{"formula": "BeCo₃LiNiO₈", "sg": "R3m, rhombohedral", "case": "no spin", "xc": "r²SCAN+U", "energy of formation [eV/atom]": -1.52}
{"formula": "BeLiO₄V", "sg": "I2₁2₁2₁, orthorhombic", "xc": "r²SCAN+U", "energy of formation [eV/atom]": -2.55}
{"formula": "AlF₇Hf", "sg": "P2₁, monoclinic", "xc": "r2SCAN", "energy of formation [eV/atom]": -3.97}
{"formula": "Ni₂O₆Te", "sg": "P3̄1m, trigonal", "xc": "r²SCAN+rVV10", "energy of formation [eV/atom]": -1.03}
{"formula": "HfOS", "sg": "P3m1, trigonal", "xc": "r²SCAN+rVV10", "energy of formation [eV/atom]": -2.63}
{"formula": "Li₂O₅SiV", "sg": "P4/nmm, tetragonal", "xc": "r²SCAN+U", "energy of formation [eV/atom]": -2.72}
{"formula": "CaMg2Pt", "sg": "Cmcm", "xc": "PBE", "energy of formation [eV/atom]": -0.65}
{"formula": "CCl₄F₄Ti", "sg": "P1̄, triclinic", "xc": "r2SCAN", "energy of formation [eV/atom]": -1.89}
{"formula": "Bi₂Cl₈Hg₃S₂", "sg": "C2/m, monoclinic", "xc": "r²SCAN+rVV10", "energy of formation [eV/atom]": -0.94}
{"formula": "CuKO₂", "sg": "Cmcm, orthorhombic", "xc": "PBE", "energy of formation [eV/atom]": -1.02}
{"formula": "MnF3", "sg": "C2/c", "xc": "HSE06", "energy of formation [eV/atom]": -2.73, "experiment": "formation enthalpy = -1071.1 kJ/mol (298 K)"}
{"formula": "Fe₂Hf₃O₁₃Ta₂", "sg": "C2/m, monoclinic", "xc": "PBE", "energy of formation [eV/atom]": -2.65}
{"formula": "RbBrCl2", "sg": "P6222", "xc": "r2SCAN", "energy of formation [eV/atom]": -1.09, "experiment": "RbBrCl2 (phase not stated): formation enthalpy = -116.2 kcal/mol (298 K)"}
{"formula": "CdILaS₂", "sg": "R3̄m, rhombohedral", "xc": "r²SCAN+rVV10", "energy of formation [eV/atom]": -1.48}
{"formula": "BBeNi₂W₂", "sg": "Pmn2₁, orthorhombic", "xc": "r2SCAN", "energy of formation [eV/atom]": -0.29}
{"formula": "AuPSr₂", "sg": "R3̄m, rhombohedral", "xc": "r2SCAN", "energy of formation [eV/atom]": -1.04}
{"formula": "I₂La", "sg": "P3̄m1, trigonal", "xc": "vdW-DF-cx", "energy of formation [eV/atom]": -1.40}
{"formula": "Li8Sr", "sg": "Fm-3m", "xc": "r2SCAN", "energy of formation [eV/atom]": 0.06}
{"formula": "spinel S₄Sc₂Zn", "xc": "r2SCAN", "energy of formation [eV/atom]": -1.85}
{"formula": "AgCs₂F₆", "sg": "I4/mmm, tetragonal", "xc": "r²SCAN+rVV10", "energy of formation [eV/atom]": -2.07}
{"formula": "CuFeRbS₂", "sg": "I4̄m2, tetragonal", "xc": "r²SCAN+rVV10", "energy of formation [eV/atom]": -0.80}
{"formula": "Cr₂H₃O₆V", "sg": "P2₁2₁2₁, orthorhombic", "xc": "r²SCAN+U+rVV10", "energy of formation [eV/atom]": -1.96}
{"formula": "Ni5Pd3", "sg": "P4/mmm", "xc": "r2SCAN", "energy of formation [eV/atom]": 0.05}
{"formula": "LiAlC", "sg": "Pnma", "xc": "HSE06", "energy of formation [eV/atom]": -0.20}
{"formula": "Ba₃Li₅N", "sg": "P6₃/mcm, hexagonal", "xc": "r2SCAN", "energy of formation [eV/atom]": -0.16}
{"formula": "B₂Ca₅Li₂N₆", "sg": "P2/m, monoclinic", "xc": "r2SCAN", "energy of formation [eV/atom]": -1.11}
{"formula": "Cs3Ag2Te6", "sg": "I4/mmm", "case": "no spin", "xc": "r²SCAN+rVV10", "energy of formation [eV/atom]": -0.64}
{"formula": "AsCsMgSb", "sg": "I4/mmm, tetragonal", "xc": "r²SCAN+rVV10", "energy of formation [eV/atom]": -0.57}
{"formula": "CdLu₂O₄", "sg": "Fd3̄m, cubic", "xc": "HSE06", "energy of formation [eV/atom]": -2.89}
{"formula": "Cs₂S₄Zn₃", "sg": "C222, orthorhombic", "xc": "PBE", "energy of formation [eV/atom]": -0.95}
{"formula": "La₂Rb₂S₆Ti", "sg": "P3̄1m, trigonal", "xc": "r²SCAN+rVV10", "energy of formation [eV/atom]": -1.88}
{"formula": "AgC₆LiMg₂", "sg": "P1, triclinic", "xc": "r2SCAN", "energy of formation [eV/atom]": 0.35}